Simulation summary

Q: What does DFT-HSE06 give for S2 Sn1 Te2 Ti1 (space group C2, monoclinic)?
A: The mean bond length between the Ti site and its 2 nearest neighbours is 2.253 Å.